DFT results

crystal & case & functional & remark & ¹⁷O quadrupolar coupling constant C_Q [MHz] \\
\hline
reduced-density amorphous InGaZnO$_4$ (ρ = 4.75 g cm⁻³) & O atom (bonded to 2 In and 1 Zn at 1.94 to 2.08 Å), defect-free, quenched sample 8 & HSE06 on r²SCAN geometries & such values missed their lab check; a learned potential made the glass & 5.14 \\